formula  case  functional  remark  infrared intensity (per cell, field normal to the surface) [km/mol]
otherwise H-covered Si(001)-2×1  band of the symmetric Si-H stretch of SiH2 bonded to Cl and Ge (one mode per cell) at the reacting site after the step SiH2Cl2(g) → SiH2Cl* + Cl* (at the two atoms of one dimer (bare Si and bare Ge)), 2.4 nm² cell  rev-vdW-DF2  not checked against measurements; the product may have lower forms  0.4
OH-terminated amorphous SiO₂ (4.1 OH nm⁻²)  band of the Si-O stretch of OH bonded to Si (mixed with the motion of the slab's own bonds; the lower in wavenumber of 2 such; 2 modes per cell) at the reacting site before the step O-H* + O-HfCl3* → (O)2HfCl2* + HCl (earlier: HfCl4 binds at O-H and loses Cl as HCl), in-plane cell area of 1.5 nm²  rev-vdW-DF2  not checked against measurements; one small patch, and a learned potential made the glass  54